amorphous B2O3–SiO2–CaO (22.7 mol% B2O3, 39.3 mol% SiO2, 38 mol% CaO) by DFT (r2SCAN) (remark: a learned potential made the glass) → static dielectric constant 6.77
amorphous Ge47Te17Se36 (at.%) by DFT (r2SCAN) (remark: a learned potential made the glass) → static dielectric constant 23.6
amorphous B2O3–SiO2–Li2O (31.6 mol% B2O3, 49.6 mol% SiO2, 18.8 mol% Li2O) by DFT (r2SCAN) (remark: a learned potential made the glass) → static dielectric constant 4.98
amorphous Ge20Sb5Te25Se50 (at.%) by DFT (r2SCAN) (remark: a learned potential made the glass) → static dielectric constant 13.9
amorphous La64Zr36 oxynitride with 10% N by DFT (r2SCAN) (remark: a learned potential made the glass) → static dielectric constant 25.2
amorphous Si43N50O7 (at.%, 3.077 g/cc) by DFT (r2SCAN) (remark: a learned potential made the glass) → static dielectric constant 8.78
amorphous Al2O3–SiO2 (50.4 mol% Al2O3, 49.6 mol% SiO2) by DFT (r2SCAN) (remark: a learned potential made the glass) → static dielectric constant 7.02
amorphous H45C35Si20 at 2.298 g/cm³ by DFT (r2SCAN) (remark: a learned potential made the glass) → static dielectric constant 6.51